Simulation summary

compound; symmetry; case; method; remark; relative change in the (110) interplanar spacing [%]
CaTl2Si2; P4mm; -1% biaxial strain in the (110) plane; DFT (PBEsol); -; 0.626
Re3Mn3In2C2; P4mm; +0.5% biaxial strain in the (110) plane; DFT (PBEsol); not the ground state; -0.477
LaYSc2O6; I-42m; +1.5% biaxial strain in the (110) plane; DFT (PBEsol); -; -1.213
Ba₂ZrSnO₆ (barium zirconium tin oxide); P4/mmm, No. 123; -2.4% biaxial strain parallel to (110); DFT (PBEsol); -; 1.507